{"compound": "V4HfTiO10", "space_group": "Amm2", "system": "neutral O vacancy (next to 1 Hf and 2 V), 48-atom cell", "method": "DFT (PBEsol)", "remark": "doubtful: two programs disagree under PBEsol", "density of states within about 0.4 eV of the Fermi energy [states/eV per atom]": 0.621, "spin polarisation of the electronic states near the Fermi level [%]": 93.35, "M_tot per cell [Bohr magnetons]": 24}
{"compound": "Sr2AgAl", "space_group": "P21/m", "system": "(010) surface, 7.0 Å film", "method": "HSE12s", "remark": "doubtful: it includes the strain energy of another functional's geometry", "γ_surf [J m⁻²]": 0.60}
{"compound": "AuV (100)", "space_group": "P2₁/m", "system": "5.5 Å thick layer", "method": "DFT (PBEsol)", "γ_surf [J m⁻²]": 1.53}
{"compound": "Cs2LiAlH6", "space_group": "Fm-3m", "method": "AM05", "atomic volume [Å³/atom]": 14.7}
{"compound": "Ge₂Sc₂Se₅ (010)", "space_group": "Cm", "system": "5.5 Å thick layer", "method": "r2SCAN meta-GGA", "calculated Eg (direct) [eV]": 1.944}
{"compound": "FeAs4", "space_group": "C2/m", "system": "(110) surface, 10.5 Å film", "method": "HSE12s", "remark": "doubtful: it includes the strain energy of another functional's geometry", "γ_surf [J m⁻²]": 1.65}
{"compound": "Sc2Hf3N4", "space_group": "P-3m1", "system": "(10-10) surface, 11.0 Å film", "method": "r2SCAN meta-GGA", "work function [eV]": 3.75}
{"compound": "INpO", "space_group": "P4/nmm", "method": "TM", "largest single-site spin moment (m_max) [Bohr magnetons]": 3.906}
{"compound": "Mg₃RuSc₄", "space_group": "P4/mmm", "method": "BEEF-vdW", "density of states within about 0.4 eV of the Fermi energy [states/eV per atom]": 0.871}
{"compound": "silica", "space_group": "Cmc2₁", "system": "nitrogen replacing oxygen (N_O) (site 2 of 5), 1 of 16 replaced", "method": "r2SCANh", "calculated largest spacing between adjacent energy levels near the Fermi level [eV]": 3.548, "calculated E_gap (HOMO-LUMO) [eV]": 2.770, "M_tot per cell [Bohr magnetons]": 1, "largest single-site spin moment (m_max) [Bohr magnetons]": 0.620, "experiment": "undoped SiO2 (amorphous, fused silica): band gap = 9.0 eV (298 K)"}
{"compound": "CFSr", "space_group": "C2/m", "system": "boron replacing carbon (B_C), 1 of 8 replaced", "method": "HSE06 hybrid DFT", "calculated largest spacing between adjacent energy levels near the Fermi level [eV]": 2.480, "calculated E_gap (HOMO-LUMO) [eV]": 2.480, "M_tot per cell [Bohr magnetons]": 1, "largest single-site spin moment (m_max) [Bohr magnetons]": 0.386}
{"compound": "Ba₂GaGePt₆", "space_group": "R-3m", "system": "neutral barium vacancy (V_Ba), cell size N_atoms = 30", "method": "r2SCAN meta-GGA", "density of states within about 0.4 eV of the Fermi energy [states/eV per atom]": 0.337}
{"compound": "strontium tungstate (010)", "space_group": "Cmc2₁", "system": "14.5 Å thick layer", "method": "DFT (PBEsol)", "IP [eV]": 6.69}
{"compound": "Pd₉Sb₂Ta", "space_group": "P4/mmm", "system": "zinc replacing palladium (Zn_Pd) (site 1 of 4), with 5.56% zinc", "method": "DFT-LDA", "density of states within about 0.4 eV of the Fermi energy [states/eV per atom]": 0.640}
{"compound": "Ga₂Y₃Zn", "system": "(110) slab, t ≈ 10 Å, outermost Ga atoms replaced with Al", "method": "r2SCAN meta-GGA", "density of states within about 0.2 eV of the Fermi energy [states/eV per atom]": 0.662}
{"compound": "Sc3Se", "space_group": "I-4", "system": "(110) surface, 7.8 Å film", "method": "MACE-MPA-0 (machine-learned potential)", "remark": "doubtful", "γ_surf [J m⁻²]": 1.04}
{"compound": "NiPb₃Y₅", "space_group": "P6₃/mcm", "system": "gold replacing nickel (Au_Ni), 1 of 4 replaced", "method": "optB86b-vdW", "remark": "doubtful: it includes the strain energy of another functional's geometry", "substitution energy [eV]": -0.73}
{"compound": "GeNbTi", "space_group": "P-62m", "method": "r2SCAN meta-GGA", "cell parameter a [Å]": 6.889, "cell parameter along the c axis [Å]": 3.602}
{"compound": "Ba3Ti2PbO9", "space_group": "P-3m1", "system": "neutral Ba vacancy (site 2 of 2), 30-atom cell", "method": "HSE06 hybrid DFT", "remark": "doubtful: the moment doesn't fit the electron count, so bands are partly filled on this k-mesh", "calculated largest spacing between adjacent energy levels near the Fermi level [eV]": 2.419, "calculated E_gap (HOMO-LUMO) [eV]": 0.000, "M_tot per cell [Bohr magnetons]": 1.5, "largest single-site spin moment (m_max) [Bohr magnetons]": 0.225}
{"compound": "BiGeTe₃", "space_group": "P-1", "system": "aluminum replacing germanium (Al_Ge), 1 of 6 replaced", "method": "HSE06 hybrid DFT", "substitution energy [eV]": -1.38}
{"compound": "MoNbP₃Ta", "space_group": "P3m1", "method": "r2SCAN meta-GGA", "cell parameter a [Å]": 3.298, "cell parameter along the c axis [Å]": 9.802}
{"compound": "Ba3Er2O5Cl2", "space_group": "I4/mmm", "method": "MGGAC", "calculated largest spacing between adjacent energy levels near the Fermi level [eV]": 3.700, "calculated E_gap (HOMO-LUMO) [eV]": 3.700}
{"compound": "Cd2Hg2ZnS5", "space_group": "I-4m2", "method": "r2SCAN meta-GGA", "atomic volume [Å³/atom]": 24.4}
{"compound": "wolframite-type gallium tantalate", "space_group": "P2/c", "system": "selenium replacing gallium (Se_Ga), 1 of 4 replaced", "method": "DFT (PBEsol)", "M_tot per cell [Bohr magnetons]": 1}